Task: estimate the DFT (r2SCAN) result for In2Rh3Y in P-3m1, no. 164.
Answer: density 9.94 g/cm^3, energy above the lowest-energy combination of other phases 11 meV per atom, cohesive energy (E_coh) 4.92 eV per atom and density of states at the Fermi level 0.30 per eV per atom